According to r2SCAN, calcium pyrovanadate (Ca<sub>2</sub>V<sub>2</sub>O<sub>7</sub>) (space group P-1) has a shear modulus of 42 GPa and a Young's modulus of 106 GPa.